Calculated properties

crystal; space group; system; method; remark; result
a-SiC:H with 42 at.% H (modeled as Si40C44H60); -; reaction Si-H + HF → Si-F + H2 of one molecule with one Si-H bond, for a single 1.49 Å bond chosen for its low-energy transition state, bond lengths at the attacked atom Si–H 1.49 Å and Si–C 1.85, 1.93 and 1.97 Å, departing H bound to 1 Si; transition-state theory on r²SCAN+rVV10; "not checked against measurements; the glass is a bond-switching model; no tunnelling or back reaction"; common logarithm of the preexponential factor A in s⁻¹ (T = 900 °C, zero-point contribution included) 12.7
Si(SiH3)3-SiH3 + CH3CO3H reaction (aqueous Si-Si oxidation, cluster model of Si); -; 3 additional explicit water molecules, 1 M etchant, single-step oxidation; ωB97M-V/SMD//B3LYP-D4; this method missed its lab check; "electronic part (gas phase) of the Gibbs activation barrier at 25 °C 93.2 kJ/mol; implicit solvation contribution to the free energy barrier at 25 °C -41.6 kJ/mol; contribution of the zero-point energy change to the free energy of activation at 25 °C 1.9 kJ/mol; thermal enthalpy correction to ΔG‡ (excluding ZPE) at 25 °C 0.0 kJ/mol; ΔG‡ − ΔH‡ at 25 °C (entropic term, −TΔS‡) 54.5 kJ/mol"
reaction Mo(N(CH3)2)* + H* → Mo* + HN(CH3)2* on Si-terminated hexagonal MoSi2(10-11); -; -; optB88-vdW//rev-vdW-DF2; "the same calculation in rev-vdW-DF2 missed its lab check; the saddle is only one stage's, and another may be higher; DFT didn't follow the whole path"; activation barrier from reactants adsorbed at infinite separation 1.71 eV
Si(100)-(2×1), with one F on each dimer atom; -; etch step (*Si)2(*SiF)Si• + CH3Cl(g) → (*Si)2(*SiF)SiCl + CH3(g) (the dangling bond taking Cl from CH3Cl), 1.18 nm² cell; transition-state theory on HSE06-D3(BJ)//r²SCAN+rVV10; "this method missed its lab check on barriers; semilocal DFT tends to lower or remove radicals' barriers"; "log10 of the reaction rate per free site in s⁻¹ from the gas phase at 1 Torr and 25 °C 1.9; log10 of the reaction rate per free site in s⁻¹ from the gas phase at 1 Torr and 250 °C 2.6; log10 of the reaction rate per free site in s⁻¹ from the gas phase at 1 Torr and 600 °C 3.2; log10(k/s⁻¹) for barrier crossing from the adsorbed state at 25 °C 6.2; log10(k/s⁻¹) for barrier crossing from the adsorbed state at 250 °C 9.1; log10(k/s⁻¹) for barrier crossing from the adsorbed state at 600 °C 10.7"
alpha-SnO; P4/nmm; P on O's site, in the growth that favours it most, with chemical potentials relative to the elements of -1.46 eV for P and -2.93 eV for O; r²SCAN+rVV10 with HSE06 band edges; "an unsure finite-size correction; not converged with the cell's size; not checked against measurements"; "E_f(q = -1, EF = E_VBM) 3.69 eV; defect formation energy at mid-gap 3.55 eV"
TiN(111) having a complete layer of O at the next N positions with H on one O in three, as against amorphous SiO2 with 4.1 OH/nm²; -; initial uptake of bis(cyclopentadienyl)dihydridomolybdenum with no inhibitor, precursor supplied at 10 Pa; transition-state theory on r²SCAN+rVV10 (no better than guessing on published processes); "this method missed its lab check on sticking probabilities; first steps on ideal surfaces, not a film's selectivity; one patch of a glass that a learned potential made; the limits are for a further step that takes 1 s or no time; the slab has a lower form; this approach missed its lab check on selectivity; uptake on SiO2 may be too high; uptake on oxidised TiN is rough"; "lower limit of log10(uptake rate on oxidized TiN / uptake rate on SiO2) at 150 °C -9.4; lower limit of log10(uptake rate on oxidized TiN / uptake rate on SiO2) at 250 °C -3.6; upper end of the estimated range of log10 of the oxidized TiN to SiO2 uptake rate ratio at 150 °C -1.9; upper end of the estimated range of log10 of the oxidized TiN to SiO2 uptake rate ratio at 250 °C -1.5"
monoclinic indium gallium zinc oxide; P2/m, no. 10; gallium-lithium pair (Ga_Zn–Li_Zn), cation-ordered structure, lowest-energy configuration for each charge state; DD-r²SCAN; not checked against measurements; "V_rel (q = +1, EF = VBM) -0.5 Å³; relaxation volume for q = +1, EF at the CBM 3.2 Å³"
single Mo atom on free-standing graphene with a six-atom hole (one ring); -; -; RPBE on r²SCAN+rVV10 geometries; the same calculation in r2SCAN+rVV10 missed its lab check; "E_bind at the most favourable binding site, free-atom reference, positive when bound 7.82 eV; relative energy of the deepest site (zero: adatom on pristine sheet) -8.00 eV"
gaseous YH(vinyl)2⁺; -; doublet, rearranged, cation of: hydridodivinylyttrium; ωB97X-D3(BJ); -; ZPE correction 2.491 eV
amorphous HfO2 with 6.7×10¹⁴ OH/cm²; -; "reaction O-[C3H9Si]* + HfCl4 → O-HfCl3* + [C3H9Si]Cl at a full inhibitor layer of (dimethylamino)trimethylsilane (bound by SiMe3(NMe2) + H* → SiC3H9* + C2H7N; 2.5 per nm²), surface cell area 1.19 nm²"; r²SCAN+rVV10; one patch of a glass that a learned potential made; "r‡(Si–Cl) for the reacting atoms 2.54 Å; r‡(Hf–O) for the reacting atoms 2.03 Å; r‡(Si–O) for the reacting atoms 2.32 Å; r‡(Hf–Cl) for the reacting atoms 2.48 Å"
SbClI + Cl⁺ + 2e⁻ channel in the electron ionization of gas-phase SbCl2I; -; -; ωB97M-V//ωB97X-D3(BJ); not checked against measurements; reaction threshold energy from thermochemistry at 0 K 16.24 eV
lone Rh atom on a substrate-free pristine 1T-HfS2 single layer; -; as adsorbed; r²SCAN+rVV10; this method missed its lab check; normal distance to the central plane of the 2D layer 2.03 Å